With HSE06, we obtain for the (1-11) surface of MnSnF4 (P-1) (ending in F over F and F, from the bulk band edges) an electron affinity of 2.80 eV.
With r²SCAN, we obtain for the (20-1) facet of NbGa4O8 (C2/m) (O-terminated, with Ga beneath, from the bulk band edges) an electron affinity of 5.25 eV.
Calculations on the (10-2) facet of C3H5LiO4 (P21/c) (terminated by a half-occupied layer of H, with LiO beneath, from the bulk band edges) with r²SCAN+rVV10 yield an electron affinity of 1.02 eV.
Calculations on the (001) facet of CuI2O6 (P21/m) (terminated by 2 O, with I beneath, from the bulk band edges) with HSE06 yield an electron affinity of 3.83 eV.